DFT results

Calculations on V_O defect in the interface region of a-La₂O₃ on a-SiO₂ (site in the amorphous SiO₂ film, 5.8 Å off interface 2, CN = 2 (Si)) with TASK (remark: one site in one model; shallow levels aren't counted; includes a wider rearrangement of the stack) yield an equilibrium trap charge state with EF at Ev of a-La₂O₃ of 2 e and a stable charge state at the CBM of amorphous La₂O₃ of 0.00 e.